Within hybrid DFT (HSE06), a GaIr2Ti(100) slab in I4/mmm, #139 (4.1 Å film) is found to have a work function of 4.1 eV.
Within vdW-DF2, the (101) surface of Zr3Ti2Ag in P4/mmm (11.9 Å film) is found to have a work function of 3.9 eV.
a Nb2S(100) slab in C2/m, #12 (13.6 Å film) was studied in DFT (r2SCAN), where its work function equals 4.0 eV.
a Pd3Sc2Y(101) slab in P4/mmm, #123 (9.4 Å film) was studied in DFT (r2SCAN), where its work function equals 3.4 eV.